Calculated properties

Calculations on a Cl atom (bonded to Ti of the surface; one of 2 alike) of reacted SOCl2 (split into OS (on Ti) and 2 × Cl (on Ti)) on bare TiN(100) surface (areal coverage of 0.86 per square nanometer) with PBEsol ΔSCF on r2SCAN+rVV10 geometries (remark: not checked against measurements; other products may be lower) yield a Cl 2p3/2 BE shift (after adding the work function of the surface without adsorbates, reference: Cl attached to S in SOCl2 vapor) of -5.71 eV.